First-principles data

compound	case	functional	remark	quadrupole coupling C_Q of ¹⁷O [MHz]
amorphous indium gallium zinc oxide with an atomic ratio of In:Ga:Zn = 1:3:6	O atom (bonded to 1 In and 3 Zn; 3.34 Å from the defect) at interstitial H (charge -1; as a hydroxyl; nearest metals Ga at 2.5 Å, Zn at 2.7 Å, Ga at 2.8 Å, Zn at 2.9 Å and In at 2.9 Å)	HSE06 on r2SCAN geometries	such values missed their lab check; a learned potential made the glass; metals trap two of the electrons, and in HSE06 such forms are almost never as stable as charge +1; includes a lasting rearrangement of the glass	-2.33
amorphous indium gallium zinc oxide with an atomic ratio of In:Ga:Zn = 1:2:1	O atom (bonded to 2 In and 1 Ga at 1.85 to 2.09 Å), undefected host, quenched structure no. 5	r2SCAN with semicore states	such values missed their lab check; a learned potential made the glass	4.27